With DFT (PBE), we obtain for La3MnAl2O9 (space group P4/mmm) an enthalpy of formation of -3.06 eV per atom.